DFT results

compound, symmetry, case, method, result
B-Ta2O5, C2/c, "Se on O's site, on the 8f site with 2 Ta neighbours at a mean 1.92 Å", r2SCAN meta-GGA, "nearest-neighbour distance d_NN of Se (neighbour: O), charge +6 1.64 Å; Se displacement from the ideal lattice site, charge state +6 1.49 Å; nearest-neighbour distance d_NN of Se (neighbour: O), charge +4 1.73 Å; Se displacement from the ideal lattice site, charge state +4 1.35 Å; nearest-neighbour distance d_NN of Se (neighbour: O), charge +2 1.87 Å; Se displacement from the ideal lattice site, charge state +2 0.80 Å"
zincite (zinc monoxide), -, Se on the O site (Se_O), DD-RSH-CAM, "nearest-neighbour distance d_NN of Se (neighbour: O), charge +2 1.86 Å; Se displacement from the ideal lattice site, charge state +2 0.50 Å; nearest-neighbour distance d_NN of Se (neighbour: Zn), charge 0 2.31 Å; Se displacement from the ideal lattice site, charge state 0 0.07 Å"